* Zr6CSb (R-3): MACE-MPA-0 (machine-learned potential) elastic stiffness coefficient c$_{44}$ 35.78 GPa, Voigt-Reuss-Hill Poisson ratio ν$_{VRH}$ 0.327, longitudinal wave speed c$_{L}$ in a polycrystal 4.868 km/s, v$_{t}$ (polycrystal) 2.470 km/s, Debye temperature derived from elastic moduli 300.9 K
* Co2HfSi2 (I4/mmm), at 6 GPa: PET-OMAD-S (machine-learned potential) elastic stiffness coefficient c$_{44}$ 122.0 GPa, Voigt-Reuss-Hill Poisson ratio ν$_{VRH}$ 0.280, longitudinal wave speed c$_{L}$ in a polycrystal 6.295 km/s, v$_{t}$ (polycrystal) 3.482 km/s, Debye temperature derived from elastic moduli 496.4 K
* SrMg3Cu2 (P6/mmm): PET-OMat-S (machine-learned potential) elastic stiffness coefficient c$_{44}$ 27.38 GPa, Voigt-Reuss-Hill Poisson ratio ν$_{VRH}$ 0.281, longitudinal wave speed c$_{L}$ in a polycrystal 4.290 km/s, v$_{t}$ (polycrystal) 2.369 km/s, Debye temperature derived from elastic moduli 279.2 K
* yttrium iridium aluminum silicide (YIrAl$_{4}$Si$_{2}$) (P4/mmm): PET-OMAD-S (machine-learned potential) elastic stiffness coefficient c$_{44}$ 50.60 GPa, Voigt-Reuss-Hill Poisson ratio ν$_{VRH}$ 0.307, longitudinal wave speed c$_{L}$ in a polycrystal 5.622 km/s, v$_{t}$ (polycrystal) 2.967 km/s, Debye temperature derived from elastic moduli 380.6 K
* intermetallic Sc$_{4}$RhPd$_{3}$ (P4/mmm): MACE-MPA-0 (machine-learned potential) elastic stiffness coefficient c$_{44}$ 43.61 GPa, Voigt-Reuss-Hill Poisson ratio ν$_{VRH}$ 0.345, longitudinal wave speed c$_{L}$ in a polycrystal 4.739 km/s, v$_{t}$ (polycrystal) 2.304 km/s, Debye temperature derived from elastic moduli 295.1 K
* Ca3Se2Te (P-3m1): PET-OMat-S+D3(BJ) (machine-learned potential) elastic stiffness coefficient c$_{44}$ 40.62 GPa, Voigt-Reuss-Hill Poisson ratio ν$_{VRH}$ 0.230, longitudinal wave speed c$_{L}$ in a polycrystal 4.690 km/s, v$_{t}$ (polycrystal) 2.778 km/s, Debye temperature derived from elastic moduli 304.6 K
* magnesium boride (MgB) (R-3m): PET-OMAD-S (machine-learned potential) elastic stiffness coefficient c$_{44}$ 41.89 GPa, Voigt-Reuss-Hill Poisson ratio ν$_{VRH}$ 0.184
* cesium thallium tin fluoride (CsTlSnF$_{6}$) (P312): PET-MAD-S 1.6 (machine-learned potential) elastic stiffness coefficient c$_{44}$ 8.22 GPa, Voigt-Reuss-Hill Poisson ratio ν$_{VRH}$ 0.351, longitudinal wave speed c$_{L}$ in a polycrystal 2.308 km/s, v$_{t}$ (polycrystal) 1.107 km/s, Debye temperature derived from elastic moduli 129.6 K